Calculated properties

1. BiIn₂CoLa (space group P4/mmm, no. 123): DFT-HSE06 theoretical band gap 0.00 eV